DFT results

We ran DFT (PBEsol) on BeTe in F-43m (in shear on (111) along [11-2], other stresses relaxed) (remark: not checked against measurements; another distortion may set in much earlier) and found that its shear strain (engineering) at peak stress is 52.5 %.
When an O atom (bonded to 1 Si at 1.59 Å and 1 La at 2.25 Å with an angle of 143°; 3.7 Å from the defect's centre; 0.6 Å into the amorphous SiO2 from the SiO2/HfO2 interface nearest the channel's upper face) at an O vacancy with added H (charge +1; at the SiO2/HfO2 interface nearest the channel's upper face) in a stack of La-doped HfO2/SiO2 on Si(001) is calculated with r2SCAN ΔSCF on HSE06 geometries (remark: atoms' shifts narrowly missed their lab check; one small model of the interface; includes a wider rearrangement of the stack; atoms move off their sites), the O 1s XPS chemical shift from the mean line inside the amorphous SiO₂ on the top face of the channel in the defect-free stack is -1.97 eV.
When an antimony dopant on a zinc site (Sb_{Zn}) in wurtzite ZnO in P6₃mc (net spin 0 μB at charge +3 and 1 μB at charge +2, in a metastable form at charge +2) is calculated with HSE06 hybrid DFT (remark: one charge is never the lowest (negative U); such barriers missed their lab check, and real ones can be far lower), the classical hole-capture energy barrier from the crossing of the configuration-coordinate curves, initial charge +2 is 0.13 eV.
We ran transition-state theory on RPBE with PBEsol's prefactor on isolated Ag(ads) at step B (triangular microfacet) of Zr(0001) (remark: the same calculation in r2SCAN+rVV10 missed its lab check on barriers; the program warned about an electronic state; the slab's magnetism may be an artefact; the prefactor is assumed, and may be tenfold off) and found that its rate constant k(25 °C) per path for descent of the step by the exchange mechanism is 5200 s⁻¹, its rate constant k(100 °C) per path for descent of the step by the exchange mechanism is 250000 s⁻¹, its rate constant k(250 °C) per path for descent of the step by the exchange mechanism is 2.1e+07 s⁻¹ and its rate constant k(400 °C) per path for descent of the step by the exchange mechanism is 2.5e+08 s⁻¹.
When [Cd(H₃SiO₄)(OH)(H₂O)₄] dissolved in water (distorted octahedral, singlet, ligand bound by 1 O, protonated at O ×3; ligand, in any protonation state: silicate) is calculated with B3LYP-D4/C-PCM with no outer waters, the r(Cd–O_lig) is 2.301 Å, the d(Cd–OH) is 2.190 Å, the shortest cadmium–water bond length is 2.352 Å and the longest Cd–OH2 bond length is 2.546 Å.
When Co diffusion along the coincidence-site-lattice interface between Cu(111) and O-terminated α-quartz SiO₂(0001) (matched at 4:1 surface cells, rotated by 0°, SiO2 strained by 2.8% and 2.8%) is calculated with RPBE (remark: the same calculation in r2SCAN missed its lab check; an idealized interface; may depend on the cell's width), the Co interstitial(cy) migration barrier along [-101] is 0.33 eV.
We ran DFT-LDA on tetragonal (P42/nmc) Hf0.5Zr0.5O2 (clamped to the polar phase's (101) plane at +2% biaxial strain, in its own lowest orientation, one quasi-random Hf16Zr16O64 cell) (remark: the same calculation in r2SCAN+rVV10 missed its lab check; the tetragonal cell is distorted, and is tetragonal only on average) and found that its total energy difference with respect to the Pca2_1 ferroelectric film is 28.7 meV per formula unit.
When an O atom (bonded to 1 H at 0.99 Å, 1 Al at 1.75 Å and 1 In at 2.17 Å; bonded to the added H; 0.7 Å into the amorphous In3GaZn2O8 from the interface) at an O vacancy with added H (charge +3; 1.2 Å into the amorphous In3GaZn2O8 from the interface) in a stack of amorphous Al2O3 on amorphous In3GaZn2O8 is calculated with r2SCAN ΔSCF on HSE06 geometries (remark: atoms' shifts narrowly missed their lab check; one small model of the interface; includes a wider rearrangement of the stack; atoms move off their sites; the passivant doesn't stay bonded at the defect), the O 1s CLS vs. mean BE inside defect-free a-In₃GaZn₂O₈ is 3.45 eV.
When an osmium dopant on a hafnium site (Os_{Hf}) in monoclinic HfO₂ in P2₁/c (charge +2, spin 1, about C1 symmetry, nucleus: O with 1 Os at 1.88 Å and 2 Hf at 2.22 to 2.26 Å, 1.88 Å from the atom with the most spin) is calculated with DD-PBE0 on HSE06 geometries, the isotropic hyperfine parameter a for ¹⁷O is -7.72 MHz, the ¹⁷O dipolar hyperfine coupling T (A∥ = a_iso + 2T) is -8.67 MHz, the ¹⁷O quadrupolar coupling constant CQ is -5.38 MHz and the local spin population from Voronoi analysis is 0.147 electrons.
We ran r2SCAN meta-GGA on a sulfur dopant on a nitrogen site (S_{N}) in α-GaN (charge +1, C3v symmetry, local vibrational mode: the 2nd highest of 2, 2-fold degenerate, in a phonon gap) (remark: its lab check passed, but had no case like this) and found that its harmonic wavenumber ν̃ is 404 cm^-1 and its harmonic frequency with ³⁴S substituted for the defect's ³²S is 395 cm^-1.
When AlF₃ on the (111) surface of platinum is calculated with detailed balance with unit sticking on r2SCAN+rVV10//rev-vdW-DF2 (remark: the same calculation in rev-vdW-DF2 missed its lab check on binding energies), the log10 of the desorption rate constant in s⁻¹ at 200 °C is 1.7, the log10 of the desorption rate constant in s⁻¹ at 300 °C is 4.1 and the log10 of the desorption rate constant in s⁻¹ at 400 °C is 5.7.
We ran rev-vdW-DF2 on the reaction Ir(EtCp)(chd)* → Ir(cyclo[C(CHCH3)CHCHCHCH])(chd)* + H* on Ir(211) precovered with 7.7 CO per nm² (1.82 nm² cell, chd: 1,3-cyclohexadiene) (remark: the barrier may be far too high, as the path may not begin at the reactant's lowest pose) and found that its r(C···H) of the scissile bond in the transition structure is 1.71 Å, its imaginary frequency of the transition state (magnitude, rigid slab) is 623 cm^-1, its net Bader charge of the adsorbate at the transition state is 0.41 e and its ZPE correction to the forward barrier is -0.10 eV.
We ran r2SCAN+rVV10//rev-vdW-DF2 on the SiH₂Cl₂* → SiH₂Cl* + Cl* elementary reaction on Si-terminated IrSi ((011) facet, axes b < a < c) with an F precoverage of 5.1 per nm² (1.57 nm² cell) (remark: the same calculation in rev-vdW-DF2 missed its lab check on clean surfaces' barriers; any barrier to entering the layer is left out; only an estimate, as no saddle converged) and found that its Ea,app (from the gas-phase reactant) is 0.02 eV.
We ran r2SCAN+rVV10 on one Kr atom in a-InGaZnO₄ (at one cell's bottleneck, in a ring of 3 In, 3 Zn and 6 O atoms, centred 2.04 Å from the nearest atom of the undisturbed glass, closest contact Kr to O 2.64 Å) (remark: a learned potential made the glass; bonds of the glass change; a lower path may be missing) and found that its hop distance over the barrier is 2.4 Å, its largest net atomic displacement in the glass network on barrier crossing is 1.8 Å, its diffusion barrier of that individual hop from its less stable site, with coarser settings is 0.05 eV and its energy barrier for that single jump from its lower-energy side at coarser settings is 1.95 eV.
When an O atom (neighbours Ga at 1.86 Å (which has 4 O), Ga at 1.89 Å (4 O), Ga at 1.98 Å (4 O); 1.81 Å from the defect) at an O vacancy (charge +2; the missing O was bonded to 3 Ga; nearest metals Ga at 1.8 Å, Ga at 2.4 Å, Ga at 2.6 Å, Ga at 2.9 Å and Ga at 3.3 Å) in amorphous GaZnO_x (Ga/Zn = 5/1) is calculated with r2SCAN with half a core hole (remark: such values missed their lab check; a learned potential made the glass; includes a lasting rearrangement of the glass), the shift in the O K-edge absorption threshold with respect to the same atom without the defect is -0.22 eV and the centre-of-gravity shift of the O K-edge absorption spectrum with respect to the same atom in the defect-free cell is -0.51 eV.
We ran r2SCAN-D4//ωB97X-D3(BJ) on the reaction of SiCl(CH₃)₃ with HBr to form SiBr(CH₃)₃ and HCl in the gas phase (remark: the same calculation in ωB97M-V missed its lab check on activation energies) and found that its activation enthalpy ΔH‡ at 298 K for the singlet pathway from isolated reactants is 127.7 kJ mol⁻¹.
When the Ta cluster of 6 atoms on β-Si₃N₄(10-10) carrying 4.5 NH₂/nm² and 4.5 NH/nm² (unreacted with the surface) is calculated with rev-vdW-DF2 (remark: the same calculation in r2SCAN+rVV10 missed its lab check; rests on an intact structure that is metastable against reacting with the surface; the flat form isn't level), the E(heaped or upright) − E(flat-lying) is -4.69 eV.
When the gallium-silicon pair (Ga_{As}–Si_{As}) in zinc-blende GaAs in F-43m (charge +1, spin 1, about Cs symmetry, nucleus: As with 4 Ga at 2.45 to 2.48 Å, 3.88 Å from the atom with the most spin, mean of 2 alike) is calculated with HSE06 hybrid DFT (remark: the ground state is unsure; the isotropic part lacks core polarization; in a test radical the isotropic part was over 25% off the all-electron value), the ⁷⁵As hyperfine principal component A1 (ordered by increasing magnitude) is 2.45 MHz, the arsenic-75 hyperfine tensor eigenvalue with the middle absolute value is 4.99 MHz and the ⁷⁵As principal hyperfine coupling constant of largest magnitude is 26.4 MHz.
When a Ga atom (neighbours O at 1.83, 1.86, 1.86, 2.02 and 2.34 Å; nearest metal In at 3.11 Å; 3.08 Å from the defect) at interstitial H (charge +1; as a hydroxyl; nearest metals Ga at 2.4 Å, In at 2.6 Å, Ga at 2.8 Å, Ga at 2.9 Å and In at 3.0 Å) in amorphous InGaO_x (In/Ga = 2/1) is calculated with r2SCAN meta-GGA (remark: such values missed their lab check; a learned potential made the glass), the ⁷¹Ga QCC (C_Q) is 26.4 MHz and the electric-field-gradient (EFG) asymmetry η is 0.02.
We ran harmonic transition-state theory on RPBE//rev-vdW-DF2 on Si₃H₈* dissociation to SiH₃SiH₂SiH₂* and H* on the Co/Si-terminated CoSi(100) surface at a preadsorbed CH₂CHCH₂ coverage of 3.4 nm⁻² (1.17 nm² cell) (remark: the layer rearranges into a higher form than its reference, and a lower one may exist; it may split as it lands; the reactant is unbound in this method, so this means little) and found that its log₁₀ of the forward rate constant kf (s⁻¹) at 200 °C is 10.8, its log₁₀ of the forward rate constant kf (s⁻¹) at 300 °C is 11.0 and its log₁₀ of the forward rate constant kf (s⁻¹) at 400 °C is 11.1.
When polar o-HfO₂ co-doped on the cation sublattice with La (6.25%) and Ta (6.25%) ((001) film at +2% biaxial strain, one quasi-random Hf28La2Ta2O64 cell, uniform polarization reversal with the polar and spacer layers swapping roles) is calculated with r2SCAN+rVV10 (remark: not checked against measurements), the total energy change on polarization reversal with the dopant configuration frozen is -4.0 meV per formula unit and the Ps along c (ΔP/2) is 43.7 μC cm⁻².
We ran HSE06-D3(BJ)//r2SCAN+rVV10 with a ωB97M-V cluster correction on the etch step (*Si)(*SiH)2SiI + I(g) → (*SiH)2SiI2 + *Si• (I• breaking the Si-Si back bond) on Si(110) covered by 1 ML H (one per top Si atom) (1.25 nm² cell) (remark: r2SCAN+rVV10 missed its lab check on barriers; semilocal DFT tends to lower or remove radicals' barriers; without the halogen atom's spin-orbit coupling) and found that its apparent activation barrier relative to the separated reactants is 0.51 eV.
We ran HSE06 on r2SCAN geometries on an O atom (bonded to 4 In at 2.05 to 2.57 Å) in amorphous In2O3 (defect-free, quenched sample 6) (remark: such values missed their lab check; a learned potential made the glass) and found that its electric quadrupole coupling constant C_Q of the O-17 nucleus is 3.29 MHz.
We ran r2SCAN on r2SCAN+rVV10 geometries on the reaction Al-N + H2S → Al-SH + H-N of one molecule with one Al-N bond in a-AlN (at one 1.84 Å bond picked for a low transition state, with the attacked Al bonded to 4 N, and the leaving N to 4 Al at angles of 87°, 119° and 125° to the bond) (remark: not checked against measurements; a learned potential made the glass; other bonds change too; the search is unsure in glasses with a metal) and found that its pre-reaction complex (PRC) formation energy from the free gas molecule and the empty glass host is 1.70 eV.